At the PBEsol level, Cu$_2$CdTiTe$_4$ (I-42m, no. 121) (+1% strain applied along the [110] axis) shows an E$_{strain}$ of 0.371 meV atom⁻¹ and a uniaxial stress (+ tensile, − compressive) of 0.422 GPa. At the PBEsol level, SnSi$_4$CGe$_4$ (R3m, no. 160) shows a volume per atom of 20.2 Å³ per atom.